Simulation summary

Calculations on the (100) surface of Rb2AgNbS4 in Fddd (5.8 Å film) with r²SCAN yield a mean distance to the nearest neighbour of 2.548 Å, a distance between the film's outermost nuclei of 6.667 Å and a shortest distance between two atoms of 2.156 Å. Calculations on a lead dopant on an indium site in trigonal La3RhIn3Si2 in P31m (1 in 9) with TM (remark: doubtful: it includes the strain energy of another functional's geometry) yield a substitution energy of 0.6 eV. Calculations on tetragonal SrVCoP2 in I-4m2 with vdW-DF-cx (remark: doubtful: it includes the strain energy of another functional's geometry) yield a formation energy of -0.9 eV/atom. With HSE12s, we obtain for orthorhombic CdSnHg2Se4 in Pmn2_1 a computed smallest direct gap of 1.530 eV.